{"compound": "α-quartz SiO2", "space_group": "P3221", "system": "B on Si's site next to F on O's site, charge -1, spin 1/2, about C1 symmetry, nucleus: O with 2 Si at 1.61 Å, 3.62 Å from the atom with the most spin", "method": "r2SCAN on HSE06 geometries", "remark": "this charge is never the stable one; in a test radical the isotropic part was over 25% off the all-electron value", "isotropic ¹⁷O hyperfine coupling a [MHz]": -5.72, "axial ¹⁷O hyperfine coupling b (A∥ = a + 2b) [MHz]": -0.73}
{"compound": "Zr at the coincidence interface between Cu(111) and bilayer graphene", "system": "one solute atom per 0.66 nm², matched at 12:13 surface cells, rotated by 16.1°, graphene strained by -1.5% and -1.5%", "method": "RPBE+D4", "remark": "the same calculation in r2SCAN missed its lab check; an idealized interface, with no sites tried inside the graphene", "Rice-Wang change in the work of separation per solute atom (negative if embrittling) (solute on the Cu fracture surface) [eV]": 0.21}
{"compound": "beta-Ga2O3 (C2/m) containing 1.6×10²¹ cerium atoms per cubic centimeter in place of 4.17% of its gallium atoms", "system": "dopants: neutral and periodic, site neighbors: 6 O, lattice: undoped r2SCAN, site symmetry: m, SOC: off", "method": "LAK on r2SCAN geometries", "remark": "not checked against measurements; dopant states pin the Fermi level, so the carrier count is an estimate", "mean energy of the lowest majority-spin Ce f level in the conduction band (above the valence band edge) [eV]": 3.76, "bottom of the lowest majority-spin Ce f level in the conduction band (above the valence band edge) [eV]": 3.75, "top of the lowest majority-spin Ce f level in the conduction band (above the valence band edge) [eV]": 3.81, "filling of the lowest majority-spin Ce f level in the conduction band [%]": 83, "share on Ce of the lowest majority-spin Ce f level in the conduction band [%]": 97}
{"compound": "the (-212) twin boundary in monoclinic HfO2", "method": "DFT-r2SCAN", "remark": "may depend on the cell's size", "radius of the largest interstitial hole, to the nearest nucleus [Å]": 2.26}